DFT results

r²SCAN+rVV10 gives K2 O3 Os1 (001) in No. 71 a surface energy of 0.34 J/m2. r2SCAN meta-GGA gives La2 Si1 (112) in No. 140 a surface energy of 0.81 J/m2. r2SCAN meta-GGA predicts that β-HfB2O5 (010) has a surface energy of 1.26 J/m2. r2SCAN meta-GGA gives Os10 Sc5 Ta3 Zr2 (123) in No. 12 a surface energy of 2.80 J/m2. r2SCAN meta-GGA gives Al3 Au2 In1 (10-17) in No. 166 a surface energy of 0.95 J/m2. r2SCAN meta-GGA gives CaCu5-type ThCo5 (21-30) a surface energy of 1.84 J/m2. r2SCAN meta-GGA gives the (101) surface of CaSc2S4 in Pnma a surface energy of 0.78 J/m2. r²SCAN+U+rVV10 gives Ba1 Cu3 O4 (001) in No. 65 (remark: may be polar) a surface energy of 1.06 J/m2.